DFT results

PdAu2F5 [C2/m], -1% uniaxial strain along [100] | rev-vdW-DF2 | strain energy per atom 0.436 meV atom⁻¹ | σ$_{uniaxial}$ (tensile > 0) -1.000 GPa
ordered MgSi$_{0.5}$Ge$_{0.5}$O$_3$ [P1, No. 1], +1.5% uniaxial strain along [001], other dimensions held | r2SCAN | strain energy per atom 1.358 meV atom⁻¹ | σ$_{uniaxial}$ (tensile > 0) 3.155 GPa